Within r²SCAN, P at the coincidence interface of Ir(111) with N-terminated WC-type TaN(0001) (one solute atom per 1.02 nm², matched at 16:13 surface cells, rotated by 13.9°, TaN strained by 2.7% and 2.7%) (remark: not checked against measurements; an idealized interface, with no sites tried inside the TaN) is found to have a min E_seg vs. substitutional solute in bulk Ir (E_seg < 0: segregation favored) of -2.62 eV.
Within r²SCAN, tungsten segregated at the Ir(111)∥TiN(001) coincidence interface (one solute atom per 1.02 nm², matched at 16:11 surface cells, rotated by 4.3°, TiN strained by 3.6% and 0.3%) (remark: not checked against measurements; an idealized interface, with no sites tried inside the TiN) is found to have a min E_seg vs. substitutional solute in bulk Ir (E_seg < 0: segregation favored) of -0.14 eV.
Ge solute atom at the Σ3 (112) symmetric tilt grain boundary about [1-10] in fcc Ir (substituting on the most compressed Ir site, one solute atom per 0.72 nm²) was studied in r²SCAN (remark: this method missed its lab check), where its energy of the segregated solute minus that of the solute on a substitutional site in bulk Ir equals 0.13 eV.
Within r²SCAN, Ru segregant at the coincidence interface between Ir(111) and β-Si3N4(0001) (substituting on the most compressed Ir site, one solute atom per 1.60 nm², matched at 25:3 surface cells, rotated by 30°, Si3N4 strained by 3.2% and 3.2%) (remark: not checked against measurements; an idealized interface, with no sites tried inside the Si3N4) is found to have an energy of the segregated solute minus that of the solute on a substitutional site in bulk Ir of 0.36 eV.